First-principles data

Crystal	Space group	System	Theory	Remark	Result
the Σ9 (114)[1-10] symmetric tilt grain boundary in CsCl-type IrAl	-	-	PBEsol + spin-orbit coupling + Landauer transport	the same calculation in r2SCAN missed its lab check on pure metals' clean boundaries	specific resistance 8.10 fΩ m²; mean electron reflection probability 71.8 %; Landauer conductance per area 0.08854 ×10¹⁵ S/m²
the gas-phase dissociative ionization e⁻ + MgCp(NHMe) → MgCp⁺ + NHMe + 2 e⁻	-	-	ωB97M-V//ωB97X-D3(BJ)	not checked against measurements	thermochemical threshold energy at 0 K 9.66 eV
In-Ga-Zn oxide (amorphous, 4:2:3 metal atomic ratio)	-	In atom (bonded to 6 O; 2.63 Å from the defect) at interstitial H (charge +1; as a hydroxyl; nearest metals Zn at 2.4 Å, In at 2.5 Å, Zn at 2.5 Å, In at 2.6 Å and In at 2.6 Å)	LAK on r2SCAN geometries	such values missed their lab check, which had only other elements; a learned potential made the glass	quadrupole coupling C_Q of ¹¹⁵In -138 MHz
clean Mo(110)	-	band of the symmetric C-H stretch of CH2 bonded to C and S (one mode per cell) at the reacting site after the step EtSH → SEt* + H* (EtSH dissociates at a bond to H), cell covering 1.1 square nanometres	r2SCAN+rVV10	not checked against measurements; the product may have lower forms	infrared intensity (per cell, field normal to the surface) 0.7 km/mol
Al₂Ti	#65	randomly distributed substitutional Al on Ti sites, concentration 19% on the titanium sublattice, 6.2 per 100 sites overall	DFT (PBEsol)	-	root-mean-square displacement of the atoms from their lattice sites 0.07 Å; largest principal strain against the perfect crystal at equal volume (in any cell, uncertain by up to 2 points) 0.6 %
the gas-phase silylation Cu(acac)2 + Si2H6 → Cu(SiH3)(acac) + SiH3OC(CH3)(CHC(CH3)(O))	-	acac: acetylacetonate	transition-state theory with Eckart tunneling on PBE0-D3(BJ)//ωB97X-D3(BJ)	not checked against measurements	log10 of the rate constant in cm³ molecule⁻¹ s⁻¹ (100 °C, high-pressure limit) -31.0; log10 of the rate constant in cm³ molecule⁻¹ s⁻¹ (200 °C, high-pressure limit) -27.5; log10 of the rate constant in cm³ molecule⁻¹ s⁻¹ (300 °C, high-pressure limit) -25.2; log10 of the rate constant in cm³ molecule⁻¹ s⁻¹ (400 °C, high-pressure limit) -23.5
In-Ga-Zn oxide (amorphous, 5:1:6 metal atomic ratio)	-	O atom (bonded to 1 In, 1 Ga and 2 Zn at 1.83 to 2.24 Å), quenched, defect-free, sample ID 1	LAK on r2SCAN geometries	such values missed their lab check; a learned potential made the glass	quadrupole coupling C_Q of ¹⁷O -1.97 MHz
gas-phase reaction Mo(MeCp)(CO)(NO) + Si(OH)(NH2)3 → MoH(OSi(NH2)3)(MeCp)(CO)(NO)	-	second reactant: a molecular model of a silanol on nitride; surface modeled: silicon nitride	transition-state theory with Eckart tunneling on ωB97M-V//ωB97X-D3(BJ)	not checked against measurements; overstated, as the saddle lies below the reactants	log10 of the rate constant in cm³ molecule⁻¹ s⁻¹ (100 °C, high-pressure limit) -14.3; log10 of the rate constant in cm³ molecule⁻¹ s⁻¹ (200 °C, high-pressure limit) -14.8; log10 of the rate constant in cm³ molecule⁻¹ s⁻¹ (300 °C, high-pressure limit) -15.1; log10 of the rate constant in cm³ molecule⁻¹ s⁻¹ (400 °C, high-pressure limit) -15.2
low-k organosilicate glass (SiCOH) with a 1:1 CH3:Si ratio (Si₂₂C₂₂O₃₃H₆₆ supercell)	-	reaction Si-CH3 + H2 → Si-H + CH4 of one molecule with one Si-CH3 bond, one representative site, d(Si–C) = 1.84 Å, attacked Si bound to 3 O + 1 C, leaving C to 3 H + 1 Si, ∠Si–C–X = 111°, 111°, 111°	transition-state theory on r2SCAN+rVV10	not checked against measurements; the glass is a bond-switching model; other bonds change too; no tunnelling or back reaction	log10 of the prefactor in s⁻¹ (including the zero-point term, 900 °C) 8.6
Au	#225	Ag_Au-V_Au pair, most stable configuration on the diffusion path	RPBE	a rival form or path lies close; the same calculation in PBEsol missed its lab check	isotropic principal value of the elastic dipole (positive if it expands the crystal) -5.9 eV
Cl solute at the CSL-matched Mo(110)‖Ru(0001) interface	-	Γ = 1/1.05 atoms/nm², 15:16 interface supercell, twisted by 24.7°, Ru lattice strained 3% and 0.9%	RPBE	the same calculation in r2SCAN missed its lab check; an idealized interface, with no sites tried inside the Ru	Rice-Wang change in the work of separation per solute atom (negative if embrittling) (solute on the Ru fracture surface) -4.33 eV
gaseous AsI2	-	name: arsenic diiodide	binary-encounter-Bethe (BEB) theory on Hartree-Fock orbitals with an ωB97M-V threshold	not checked against measurements	total electron-impact ionization cross section at 10 eV 0.310 Å²; total electron-impact ionization cross section at 12 eV 1.76 Å²; total electron-impact ionization cross section at 15 eV 4.67 Å²; total electron-impact ionization cross section at 20 eV 8.38 Å²; total electron-impact ionization cross section at 30 eV 12.4 Å²; total electron-impact ionization cross section at 50 eV 14.4 Å²